Calculated properties

Cd3Hg2ZnSbSe5 in P1, near configuration by DFT-HSE06 (remark: doubtful: it includes the strain energy of another functional's geometry) → defect pairing energy (negative when pairing is favourable) -1.131 eV
hafnium telluride (Hf3Te2) in I4/mmm, Mg at the Hf position (MgHf) (13-fold site), 1 in every 15 substituted by DFT-HSE06 (remark: doubtful: it includes the strain energy of another functional's geometry) → ΔE_sub 0.9 eV